Calculated properties

Formula  Symmetry  Case  Theory  Remark  Result
anti-Ruddlesden–Popper Bi₂Ca₄O  -  arsenic at the bismuth position, 1 in every 10 substituted  DFT-r2SCAN  -  lattice parameter along the a axis 4.708 Å; c-axis lattice parameter 16.52 Å; mean distance between the dopant and its 9 nearest neighbours 3.197 Å; atomic volume change ΔΩ/Ω_0 -1.142 %
hexagonal CoMn₃  #194  iron at the manganese position, 1 in every 18 substituted  DFT (LDA)  doubtful: it includes the strain energy of another functional's geometry  ΔE_sub -0.2 eV
InZn₃  -  film with its surfaces parallel to the (001) planes, ~8 Å thick, outermost In replaced by Cd  DFT-HSE06  -  calculated VBM–CBM gap 0.0 eV
tetragonal YCaS₂  #123  -  DFT-PBEsol  -  DOS near E_F (about ±0.2 eV) 0.277 states/eV per atom; average electron speed at the Fermi level 8.190 10⁵ m/s; G_H 53.00 GPa; E_Hill 131.0 GPa; elastic stiffness coefficient c11 148.7 GPa; elastic stiffness coefficient c12 80.09 GPa
trigonal InSiTe₃  #162  isolated sheet, 1L nanosheet  vdW-DF2  -  cleavage energy E_cl 0.2 J m-2
monoclinic Cu₅Mg(100)  #12  thickness t = 7.8 Å  DFT-HSE06  doubtful: it includes the strain energy of another functional's geometry  surface formation energy 1.5 J m-2
monoclinic Sc₄SbTeSeS  #10  -  PET-MAD-S 1.6 (machine-learned potential)  -  ΔE_f -1.6 eV atom⁻¹
cubic InAuLaSr  #216  lutetium at the lanthanum position, 1 in every 8 substituted  HSE12s  -  DOS near E_F (about ±0.4 eV) 0.580 states/eV per atom